| Formula | Space group | System | Method | Remark | Transverse orbital magnetoresistance Δρ/ρ at Bλ = 100 T nm (averaged over three axes) [%] | Transverse orbital magnetoresistance Δρ/ρ at Bλ = 1000 T nm (averaged over three axes) [%] | Relative resistivity change from orbital motion in a longitudinal magnetic field, averaged over three axes at Bℓ = 100 T nm [%] | Relative resistivity change from orbital motion in a longitudinal magnetic field, averaged over three axes at Bℓ = 1000 T nm [%] |
|---|---|---|---|---|---|---|---|---|
| orthorhombic scandium nickel germanide Sc9Ni5Ge8 | Immm, orthorhombic | r2SCAN structure, axes a < b < c | PBEsol + Boltzmann transport with a constant mean free path | not checked against measurements | 2.5 | 64 | 1.1 | 21 |